Calculated properties

According to PET-OMat-S (machine-learned potential), Zr2NbSb (P4/mmm) has a volume of 21.3 Å³ per atom.